{"compound": "SnZnHg4Se4Te2", "space_group": "Cm", "system": "at 4 GPa", "method": "PBEsol", "remark": "doubtful: the gap is so narrow that the bands may be crossed or inverted", "computed band gap [eV]": 0.05}
{"compound": "Sr2SeTe", "space_group": "R-3m", "method": "DD-RSH-CAM", "computed band gap [eV]": 2.93}
{"compound": "CaSc2HfO6", "space_group": "R-3", "method": "DSH", "computed band gap [eV]": 8.08}
{"compound": "Ag2ZnPbS2Te2", "space_group": "Fmm2", "method": "HSE06", "computed band gap [eV]": 0.00}
{"compound": "SrTiO3", "space_group": "R-3", "measured": "SrTiO3 (perovskite): band gap 3.2 eV (indirect, approximate)", "method": "HSE06", "computed band gap [eV]": 5.41}
{"compound": "AcCuSeO6", "space_group": "P312", "system": "at the lattice parameters of AcCuTeO6", "method": "r²SCAN+rVV10", "computed band gap [eV]": 0.97}
{"compound": "PdNiIn2", "space_group": "P4/mmm", "method": "MGGAC", "computed band gap [eV]": 0.00}
{"compound": "CuPN2", "space_group": "I-42d", "system": "+2.4% uniaxial strain along [001], other dimensions held", "method": "DSH", "computed band gap [eV]": 4.16}
{"compound": "MgZn7O8", "space_group": "P3m1", "method": "HSE06", "computed band gap [eV]": 2.82}
{"compound": "Lu4PAsBiSb", "space_group": "P2/m", "system": "at the lattice parameters of Sc4PAsBiSb", "method": "HSE06", "computed band gap [eV]": 0.00}
{"compound": "BaRhGa3", "space_group": "I4mm", "method": "HSE06", "computed band gap [eV]": 0.00}
{"compound": "VCo3Al2", "space_group": "P4/mmm", "system": "+1.2% uniaxial strain along [001]", "method": "PBEsol+DMFT", "computed band gap [eV]": 0.00}
{"compound": "BeAg2SnTe3Se", "space_group": "P1", "method": "SCAN+rVV10", "computed band gap [eV]": 0.55}
{"compound": "Mg2Hg2S3Te", "space_group": "Cmmm", "method": "HSE06", "computed band gap [eV]": 0.00}
{"compound": "RbMoSeO6", "space_group": "P312", "system": "+2% uniaxial strain along [11-20]", "method": "PBEsol+DMFT", "computed band gap [eV]": 0.00}
{"compound": "ZrTiZn", "space_group": "I4mm", "system": "at the lattice parameters of ZrTiAg", "method": "WC", "computed band gap [eV]": 0.00}
{"compound": "InB4As2P3", "space_group": "R3m", "method": "r2SCAN", "computed band gap [eV]": 0.00}
{"compound": "RuN2", "space_group": "Pnnm", "system": "[001] axis strained by +4.5%, remaining dimensions unchanged", "method": "HSE06", "computed band gap [eV]": 0.00}
{"compound": "LiTiNO", "space_group": "P-6m2", "method": "HSE06", "computed band gap [eV]": 1.73}
{"compound": "HfN", "space_group": "P63/mmc", "measured": "HfN (Fm-3m): band gap 0 eV (a metal, no gap)", "method": "PBEsol", "computed band gap [eV]": 0.00}
{"compound": "Mo2Ru4AgAl", "space_group": "R-3m", "method": "WC", "computed band gap [eV]": 0.00}
{"compound": "Mg3ZnY2Si4", "space_group": "Fmmm", "method": "LDA", "computed band gap [eV]": 0.00}
{"compound": "AgHg2GaTe4", "space_group": "I-42m", "method": "HSEsol", "computed band gap [eV]": 0.59}
{"compound": "Sc3Zn2Cd", "space_group": "P4/mmm", "method": "r2SCAN", "computed band gap [eV]": 0.00}
{"compound": "Pb3MgS3Se", "space_group": "R3m", "method": "HSE06", "computed band gap [eV]": 0.74}
{"compound": "MgCdHgS3", "space_group": "Cm", "method": "GLLB-SC", "computed band gap [eV]": 2.40}
{"compound": "Sn2Ge3SiN8", "space_group": "R3m", "system": "[0001] axis strained by +1.5%, remaining dimensions unchanged", "method": "HSE06", "computed band gap [eV]": 2.58}
{"compound": "LiHSe", "space_group": "Cc", "system": "+0.8% uniaxial strain parallel to [001]", "method": "MN15", "computed band gap [eV]": 4.98}
{"compound": "PdIrGe", "space_group": "P4/nmm", "method": "LDA", "computed band gap [eV]": 0.00}
{"compound": "SrCaI4", "space_group": "P2/m", "system": "+2% (100) biaxial strain, out-of-plane dimension fixed", "method": "rev-vdW-DF2", "computed band gap [eV]": 3.47}
{"compound": "Cd3HgSn4Se4", "space_group": "P3m1", "method": "r2SCAN", "remark": "doubtful: this method may have relaxed the cell to another structure than the given one", "computed band gap [eV]": 0.23}
{"compound": "Ge2N2S", "space_group": "I4/mmm", "method": "r2SCAN", "computed band gap [eV]": 0.00}